Calculated properties

compound; case; method; remark; stable charge state across the a-In3GaZn2O8 band gap [e]
In substituting for Al near the a-Al2O3/a-In3GaZn2O8 interface; distance to interface 1 = 0.4 Å, in a-In3GaZn2O8, O coordination number 5; HSE06; "one site in one model; shallow levels aren't counted"; 0.00
Sn substituting for In near the a-HfO2/a-In3GaZn2O8 interface; distance to interface 2 = 6.3 Å, in a-In3GaZn2O8, O coordination number 5; HSE06; "one site in one model; shallow levels aren't counted"; 1